Computed values

Task: estimate the transition-state theory on optB88-vdW//r²SCAN+rVV10 (no better than guessing on published processes) result for the initial uptake of MoCl5 after the inhibitor 3-hexyne (100 Pa; a full layer wherever it stays) on pristine Mo(110) compared to a-HfO2 with a surface OH density of 6.7 per nm² (P_prec = 10 Pa) (remark: r2SCAN+rVV10 missed its lab check on sticking probabilities; first steps on ideal surfaces, not a film's selectivity; one patch of a glass that a learned potential made; the limits are for a further step that takes 1 s or no time; this approach missed its lab check on selectivity; uptake on HfO2 may be too high; uptake on Mo(110) is rough).
Answer: lower bound on the base-10 logarithm of the uptake rate on Mo(110) relative to HfO2 at 400 °C -4.6, lower bound on the base-10 logarithm of the uptake rate on Mo(110) relative to HfO2 at 550 °C -7.0, upper limit of log10 of the uptake rate on Mo(110) over that on HfO2 at 400 °C -0.1 and upper limit of log10 of the uptake rate on Mo(110) over that on HfO2 at 550 °C -0.4